Simulation summary

[DFT (PBEsol)] Bi2O2Se (C2/c): frequency of the lowest Γ-point optical mode (negative values denote imaginary frequencies) = 49.48 cm^-1